| Crystal | Case | Functional | Spin multiplicity of the lowest electronic state |
|---|---|---|---|
| gaseous SbI2⁺ | cation of: antimony diiodide | ωB97M-V//ωB97X-D3(BJ) | 1 |